Formula & Space group & System & Method & Remark & Result \\
\hline
tetragonal Ag$_{5}$Au$_{2}$ & I4/mmm, no. 139 & -1% biaxial strain in the (100) plane & EAM (force field) & - & elastic strain energy 1.697 meV per atom; mean biaxial stress (tension positive) -1.625 GPa \\
trigonal GeSi$_{5}$ & P3m1, no. 156 & -2.4% uniaxial strain along [11-20] & r²SCAN & - & elastic strain energy 6.897 meV per atom; uniaxial normal stress (compression negative) -4.506 GPa \\
monoclinic Ga$_{2}$B$_{3}$N$_{5}$ & Cm, no. 8 & -0.75% biaxial strain in the (010) plane & PET-MAD-S 1.6 (machine-learned potential) & - & elastic strain energy 2.122 meV per atom; mean biaxial stress (tension positive) -5.740 GPa \\
α-Al$_{4}$SiC$_{4}$ & - & -3% biaxial strain in the (0001) plane & PET-OMAD-S+D3(BJ) (machine-learned potential) & - & elastic strain energy 31.50 meV per atom; mean biaxial stress (tension positive) -16.34 GPa \\
brownmillerite-type Sr$_{2}$In$_{2}$O$_{5}$ & - & +1.6% biaxial strain in the (100) plane & PBEsol & - & elastic strain energy 3.706 meV per atom; mean biaxial stress (tension positive) 2.526 GPa \\
NbPd6Cu & Amm2 & +3% biaxial strain in the (010) plane, other dimensions held & PET-OMAD-S (machine-learned potential) & - & elastic strain energy 32.04 meV per atom; mean biaxial stress (tension positive) 10.82 GPa \\
orthorhombic SnS & Imm2, no. 44 & +2% uniaxial strain along [001], other dimensions held & rev-vdW-DF2 & - & elastic strain energy 2.738 meV per atom; uniaxial normal stress (compression negative) 1.846 GPa \\
orthorhombic Nb$_{6}$AlGaC$_{2}$ & Amm2, no. 38 & +3% biaxial strain in the (010) plane, other dimensions held & r²SCAN & - & elastic strain energy 34.17 meV per atom; mean biaxial stress (tension positive) 11.35 GPa \\
cubic Mg$_{2}$Si & Fm-3m, no. 225 & +2.4% uniaxial strain along [111] & PBEsol+D3(BJ) & - & elastic strain energy 4.648 meV per atom; uniaxial normal stress (compression negative) 2.680 GPa \\
orthorhombic CsRb$_{2}$CdF$_{5}$ & Immm, no. 71 & -0.75% biaxial strain in the (100) plane & PBEsol & - & elastic strain energy 0.822 meV per atom; mean biaxial stress (tension positive) -0.586 GPa \\
hexagonal InN & - & +3.38% shear strain between [1-100] and [11-20] & PBEsol+D3(BJ) & - & elastic strain energy 2.805 meV per atom; shear stress 1.779 GPa \\
trigonal Ni$_{2}$Cu & P-3m1, no. 164 & +0.75% biaxial strain in the (0001) plane & PET-OMat-S (machine-learned potential) & - & elastic strain energy 1.429 meV per atom; mean biaxial stress (tension positive) 2.704 GPa \\
antiperovskite Li$_{3}$SeH & - & +0.5% biaxial strain in the (111) plane & SG4 & - & elastic strain energy 0.068 meV per atom; mean biaxial stress (tension positive) 0.532 GPa \\
Ti3InN & Pm-3m & -2.4% uniaxial strain along [001], other dimensions held & HSE06 & - & elastic strain energy 0.167 meV per atom; uniaxial normal stress (compression negative) -1.281 GPa \\
cubic MgBe$_{3}$Se$_{4}$ & P-43m, no. 215 & +1.5% biaxial strain in the (001) plane & GFN1-xTB (tight binding) & - & elastic strain energy 3.275 meV per atom; mean biaxial stress (tension positive) 1.830 GPa \\
trigonal Cd$_{2}$SSe & P3m1, no. 156 & +3.38% shear strain between [11-20] and [1-100] & Stillinger-Weber (force field) & - & elastic strain energy 3.397 meV per atom; shear stress 1.226 GPa \\
tetragonal RuIn$_{3}$ & P4$_{2}$/mnm, no. 136 & +1.5% biaxial strain in the (110) plane, other dimensions held & r²SCAN & - & elastic strain energy 6.412 meV per atom; mean biaxial stress (tension positive) 3.019 GPa \\
tetragonal Ga$_{5}$As$_{2}$Sb$_{3}$ & I-4m2, no. 119 & +1.6% uniaxial strain along [110] & GAM & - & elastic strain energy 1.177 meV per atom; uniaxial normal stress (compression negative) 0.958 GPa \\
PdPt4Ni3 & I4/mmm & +1.5% biaxial strain in the (110) plane & r²SCAN & doubtful & elastic strain energy 7.542 meV per atom; mean biaxial stress (tension positive) 5.677 GPa \\
tetragonal PtPd$_{3}$Ni$_{4}$ & I4/mmm, no. 139 & +3% biaxial strain in the (001) plane & SevenNet-l3i5 (machine-learned potential) & - & elastic strain energy 9.807 meV per atom; mean biaxial stress (tension positive) 3.484 GPa \\
cubic SnTe$_{2}$ & Pa-3, no. 205 & -3% biaxial strain in the (111) plane & PBEsol & - & elastic strain energy 1.654 meV per atom; mean biaxial stress (tension positive) -0.283 GPa \\
Ti$_{2}$InN MAX phase & - & -2.4% uniaxial strain along [1-100] & PET-OMAD-S (machine-learned potential) & - & elastic strain energy 4.800 meV per atom; uniaxial normal stress (compression negative) -4.975 GPa \\
CsCl-type NiMn & - & +2% uniaxial strain along [001], other dimensions held & MEAM (force field) & - & elastic strain energy 1.289 meV per atom; uniaxial normal stress (compression negative) 1.643 GPa \\
monoclinic WTa$_{2}$Al$_{8}$ & C2/m, no. 12 & -1% uniaxial strain along [001] & PET-MAD-S 1.6 (machine-learned potential) & - & elastic strain energy 0.816 meV per atom; uniaxial normal stress (compression negative) -1.821 GPa \\
orthorhombic NiAgCu$_{6}$ & Pmm2, no. 25 & +1% biaxial strain in the (010) plane & EAM (force field) & - & elastic strain energy 1.658 meV per atom; mean biaxial stress (tension positive) 1.970 GPa \\
HfCoSi & Pnma & +2% biaxial strain in the (010) plane, other dimensions held & MACE-MPA-0 (machine-learned potential) & - & elastic strain energy 13.32 meV per atom; mean biaxial stress (tension positive) 7.013 GPa \\
rhombohedral In$_{2}$Ga$_{3}$As$_{3}$Sb$_{2}$ & R3m, no. 160 & -0.75% uniaxial strain along [0001] & PET-OMat-S+D3(BJ) (machine-learned potential) & - & elastic strain energy 0.386 meV per atom; uniaxial normal stress (compression negative) -0.621 GPa \\
monoclinic Zr$_{2}$TiPd$_{2}$Ni$_{2}$As$_{4}$ & Pm, no. 6 & +1.5% biaxial strain in the (001) plane & r²SCAN & - & elastic strain energy 5.043 meV per atom; mean biaxial stress (tension positive) 3.269 GPa \\
Fe3Co4Pd & Pm & +0.75% biaxial strain in the (001) plane & PET-OMat-S (machine-learned potential) & - & elastic strain energy 0.516 meV per atom; mean biaxial stress (tension positive) 0.903 GPa \\
orthorhombic MnFe$_{2}$Co$_{2}$ & Fmm2, no. 42 & +1.12% shear strain between [010] and [001] & SevenNet-0 (machine-learned potential) & doubtful: it relaxed to a cell whose proportions differ from the given one's by over 8% & elastic strain energy -0.036 meV per atom; shear stress -0.085 GPa \\
L10 NiPt & - & +2.4% biaxial strain in the (100) plane, other dimensions held & EAM (force field) & - & elastic strain energy 19.98 meV per atom; mean biaxial stress (tension positive) 10.09 GPa \\
tetragonal Cr$_{4}$Al$_{3}$ & I4/mmm, no. 139 & +1.6% biaxial strain in the (001) plane, other dimensions held & MACE-MPA-0 (machine-learned potential) & - & elastic strain energy 6.849 meV per atom; mean biaxial stress (tension positive) 5.019 GPa \\